[r2SCAN+rVV10] (001)-oriented GeIn4Te5 surface (I4/m, tetragonal): work function Φ = 4.5 eV